{"compound": "In2ScYN4", "space_group": "P4mm", "system": "under uniaxial strain of -3% in the [001] direction, other dimensions fixed", "method": "r2SCAN", "calculated band gap E_g [eV]": 0.82}
{"compound": "Hf4Au4InGa3", "space_group": "P-43m", "system": "at 2 GPa", "method": "r²SCAN+D3(BJ)", "calculated band gap E_g [eV]": 0.67}